DFT results

compound & symmetry & theory & result \\
\hline
Ba$_{2}$FeNbO$_{6}$ (barium iron niobate) & P4/mmm & SevenNet-l3i5 (machine-learned potential) & bulk modulus 140 GPa \\
lithium manganese sulfide LiMn$_{2}$S$_{4}$ & Fd-3m & DFT-PBE & V/N 17.0 Å^3/atom \\